Simulation summary

crystal	system	functional	remark	result
reaction Si3H8* → SiH3SiH2SiH2* + H* on Ru/Si-terminated CsCl-type RuSi(110) precovered with 14.4 Si per nm²	0.97 nm² cell	harmonic transition-state theory on r2SCAN+rVV10//rev-vdW-DF2	the same calculation in rev-vdW-DF2 missed its lab check on clean surfaces' barriers	log10 k_fwd (s⁻¹) at 200 °C 4.7; log10 k_fwd (s⁻¹) at 300 °C 5.9; log10 k_fwd (s⁻¹) at 400 °C 6.9; log10 of the reactive sticking coefficient at 300 °C -6.5
(111) face of bare nickel	ordered monolayer of the amine C12H27N (R-NH2 → RNH2*, R = dodecyl)	r2SCAN+rVV10 on rev-vdW-DF2 geometries	this kind of calculation missed its lab check	molecular areal density of lowest energy per molecule (candidates 3.85, 4.81 and 5.5) 3.85 molecules/nm²
GaN	calcium–phosphorus defect pair (Ca(Ga)–P(N)), net spin 0 μB at charge +3 and 1 μB at charge +2, in a metastable form at charge +2	HISS	it has rearranged away from the named sites; one charge is never the lowest (negative U); the same atoms are lower as another defect; a lower electronic state was found; such values missed their lab check	reorganization energy in charge state +3, from the optimized geometry of charge state +2 2.05 eV; reorganization energy in charge state +2, from the optimized geometry of charge state +3 2.31 eV
amorphous InGaO_x (In/Ga = 1/2)	Ga atom (neighbours O at 1.83, 1.83 and 1.84 Å; H at 1.68 Å; nearest metal Ga at 3.00 Å; 1.68 Å from the defect) at an O vacancy holding two H (charge +2; as one H on metal and a hydroxyl; the missing O was bonded to 3 Ga; nearest metals Ga at 2.0 Å, Ga at 2.1 Å, Ga at 2.3 Å, Ga at 2.8 Å and Ga at 3.1 Å)	r2SCAN ΔSCF	not checked against measurements; a learned potential made the glass; without the cell's charged background, about 0.2 eV higher per unit of positive charge	Ga 2p binding energy relative to the average for gallium in the defect-free film 0.33 eV